DFT results

formula; system; method; remark; result
gas-phase reaction Ir(MeCp)(cod) + NH3 → Ir(NH2)(cod) + MeCpH; cod: 1,5-cyclooctadiene; transition-state theory on PBE0-D3(BJ)//ωB97M-V; "not checked against measurements; the saddle lies below the separated products; a species has a lower, rearranged form; the barrier from the reactants' complex may be much higher"; "log10 of the rate per molecule in s⁻¹ under 100 Pa of the co-reactant (200 °C) -15.3; log10 of the rate per molecule in s⁻¹ under 100 Pa of the co-reactant (300 °C) -11.0; log10 of the rate per molecule in s⁻¹ under 100 Pa of the co-reactant (400 °C) -8.1"
the gas-phase reaction MoO2(Me-amd)2 + H2 → MoO2H(Me-amd) + HMe-amd; Me-amd: N,N'-dimethylacetamidinato; transition-state theory on PBE0-D3(BJ); not checked against measurements; "log10 of the rate per molecule in s⁻¹ under 100 Pa of the co-reactant (200 °C) -8.0; log10 of the rate per molecule in s⁻¹ under 100 Pa of the co-reactant (300 °C) -6.0; log10 of the rate per molecule in s⁻¹ under 100 Pa of the co-reactant (400 °C) -4.6"
the gas-phase reaction WCl5 + H2 → WHCl4 + HCl; -; transition-state theory on r²SCAN-D4//PBE0-D3(BJ); "not checked against measurements; spin-orbit coupling is treated only roughly"; "log10 of the rate per molecule in s⁻¹ under 100 Pa of the co-reactant (200 °C) -7.3; log10 of the rate per molecule in s⁻¹ under 100 Pa of the co-reactant (300 °C) -5.3; log10 of the rate per molecule in s⁻¹ under 100 Pa of the co-reactant (400 °C) -3.9"
gas-phase reaction Sn(OEt)4 + H2O → Sn(OH)(OEt)3 + EtOH; -; transition-state theory on r²SCAN-D4//PBE0-D3(BJ); "not checked against measurements; the saddle lies below the separated products; the reactants first form a complex; the barrier from the reactants' complex may be much higher"; "log10 of the rate per molecule in s⁻¹ under 100 Pa of the co-reactant (200 °C) 4.4; log10 of the rate per molecule in s⁻¹ under 100 Pa of the co-reactant (300 °C) 4.0; log10 of the rate per molecule in s⁻¹ under 100 Pa of the co-reactant (400 °C) 3.7"
gas-phase reaction In(iPr-amd)3 + H2O → In(OH)(iPr-amd)2 + HiPr-amd; iPr-amd: N,N'-diisopropylacetamidinato; transition-state theory on r²SCAN-D4//PBE0-D3(BJ); "not checked against measurements; the saddle lies below the separated products; the barrier from the reactants' complex may be much higher"; "log10 of the rate per molecule in s⁻¹ under 100 Pa of the co-reactant (200 °C) 1.7; log10 of the rate per molecule in s⁻¹ under 100 Pa of the co-reactant (300 °C) 1.7; log10 of the rate per molecule in s⁻¹ under 100 Pa of the co-reactant (400 °C) 1.7"
the gas-phase reaction SeEt2 + H2O → SeEt(OH) + C2H6; -; transition-state theory on PBE0-D3(BJ); "not checked against measurements; the barrier from the reactants' complex may be much higher"; "log10 of the rate per molecule in s⁻¹ under 100 Pa of the co-reactant (200 °C) -34.6; log10 of the rate per molecule in s⁻¹ under 100 Pa of the co-reactant (300 °C) -28.0; log10 of the rate per molecule in s⁻¹ under 100 Pa of the co-reactant (400 °C) -23.3"
gas-phase reaction Ga(OEt)3 + H2O → Ga(OH)(OEt)2 + EtOH; -; transition-state theory on r²SCAN-D4//PBE0-D3(BJ); "not checked against measurements; the saddle lies below the separated products; the reactants first form a complex; the barrier from the reactants' complex may be much higher"; "log10 of the rate per molecule in s⁻¹ under 100 Pa of the co-reactant (300 °C) 6.3; log10 of the rate per molecule in s⁻¹ under 100 Pa of the co-reactant (400 °C) 5.8"
the gas-phase reaction CoCp2 + H2 → CoCpH + CpH; -; transition-state theory on r²SCAN-D4//PBE0-D3(BJ); "not checked against measurements; the saddle lies below the separated products; a ground state's spin is unsure; the products need a change of spin; oxidative addition wasn't searched"; "log10 of the rate per molecule in s⁻¹ under 100 Pa of the co-reactant (200 °C) -10.8; log10 of the rate per molecule in s⁻¹ under 100 Pa of the co-reactant (300 °C) -7.2; log10 of the rate per molecule in s⁻¹ under 100 Pa of the co-reactant (400 °C) -5.5"